First-principles data

Li2RbTlTe2 (P4mm, no. 99), lattice parameters set to CsRbLi2Te2 values | HSE06 | calculated min. direct gap 2.277 eV